Computed values

compound & symmetry & case & method & result \\
\hline
Cu$_3$Fr$_3$Sb$_2$ & R$\bar{3}$m & - & AM05 & theoretical band gap 1.19 eV \\
ordered W$_{0.5}$Mo$_{0.5}$S$_{0.5}$Se$_{1.5}$ & P2/m & 2D form, layer count 1 & HSE06+D3 & cleavage energy 0.36 J/m² \\
Ta3Nb2W5 & P2/m & neutral W-on-Ta antisite (next to 1 Nb, 3 Ta and 4 W), 40-atom cell & DFT-r2SCAN & density of states within about 0.4 eV of the Fermi level 0.731 states/eV per atom \\
BiAu$_3$Sr$_4$ & I4/mmm & neutral vacant Au site (VAu) (8-fold site), 32-atom cell, chemical potentials of the pure elements & r2SCAN+D4 & defect formation energy 1.44 eV \\
perovskite calcium metaplumbate & - & (0 0 1) surface plane, t$_{film}$ = 5.7 Å & DFT-PBEsol & electron affinity 4.27 eV \\
ordered HfTe$_{0.25}$Se$_{0.75}$ & C2 & - & DFT-r2SCAN & volume 20.3 Å³ per atom \\
MoSi2-type PdTi$_2$ & I4/mmm & Ti-site Au (AuTi), 1 of 18 replaced & BEEF-vdW & substitution energy 0.50 eV \\
lithium tantalate & Cmcm & O-site F (FO) (next to 2 Li and 1 Ta), 1 of 18 replaced & DFT (LDA) & net spin moment of the cell 0.998 μB; largest spin moment on one atom 0.289 μB \\